| Compound | System | Method | Remark | Result |
|---|---|---|---|---|
| Be at the Σ3 (112)[1-10] symmetric tilt grain boundary in bcc Mo | most stable interstitial site, one solute atom per 0.73 nm² | r2SCAN | this method missed its lab check | segregation energy relative to a substitutional site in bulk Mo (negative = favorable segregation) 1.72 eV |
| Hf at the coincidence interface of Mo(110) with Ti-terminated TiN(111) | one solute atom per 0.98 nm², matched at 14:13 surface cells, rotated by 0.8°, TiN strained by 0.2% and -2.7% | RPBE | not checked against measurements; an idealized interface, with no sites tried inside the TiN | segregation energy at the preferred site with respect to the substitutional position in bulk Mo (negative = exothermic) 0.16 eV |
| Sc at the coincidence interface of Mo(110) with Ru(0001) | substituting for Mo 1.2 Å from the interface plane, one solute atom per 1.05 nm², matched at 15:16 surface cells, rotated by 24.7°, Ru strained by 3% and 0.9% | r2SCAN | not checked against measurements; an idealized interface, with no sites tried inside the Ru | segregation energy relative to a substitutional site in bulk Mo (negative = favorable segregation) -0.37 eV |
| Cr at the Mo/TaN coincidence phase boundary, (110) plane of Mo against the Ta-terminated (0001) plane of WC-type TaN | substitution at the most compressed Mo site, coverage one solute per 1.05 nm², 15 and 14 surface cells matched, relative rotation 0.4°, TaN strained 1.4% and -0.7% | r2SCAN | not checked against measurements; an idealized interface, with no sites tried inside the TaN | segregation energy relative to a substitutional site in bulk Mo (negative = favorable segregation) 0.04 eV |
| Zn at the coincidence-site interface formed by Mo(110) and 3C-SiC(111) with Si termination | area per solute 0.84 nm², supercell with 6:5 surface cells, rotation angle 19.5°, in-plane strains in SiC of 2.3% and 0.2% | PBEsol | not checked against measurements; an idealized interface, with no sites tried inside the SiC | segregation energy at the preferred site with respect to the substitutional position in bulk Mo (negative = exothermic) -0.09 eV |
| Ag at the coincidence interface of Mo(110) with two sheets of graphene | one solute atom per 1.12 nm², matched at 16:22 surface cells, rotated by 6.2°, graphene strained by -0.1% and -2.6% | rev-vdW-DF2 | not checked against measurements; an idealized interface, with no sites tried inside the graphene | segregation energy at the preferred site with respect to the substitutional position in bulk Mo (negative = exothermic) -1.30 eV |
| Zn at the Mo(110)/Ti(0001) coincidence interface | 1 solute per 1.05 nm², 15:14 surface unit cell match, twist angle 0.4°, Ti strain 1.4% and -0.6% | RPBE | not checked against measurements; an idealized interface, with no sites tried inside the Ti; the partner has distorted; may depend strongly on the coverage | segregation energy at the preferred site with respect to the substitutional position in bulk Mo (negative = exothermic) -0.88 eV |
| interfacial Y in the Mo(110)/Al2O3(0001) coincidence interface (alpha polymorph of Al2O3, Al-terminated) | area per solute 0.77 nm², supercell with 11:4 surface cells, rotation angle 7.1°, in-plane strains in Al2O3 of 2.4% and -3.9% | r2SCAN | not checked against measurements; an idealized interface, with no sites tried inside the Al2O3; the cell's two interfaces act on each other across the thin layer | segregation energy at the preferred site with respect to the substitutional position in bulk Mo (negative = exothermic) -3.72 eV |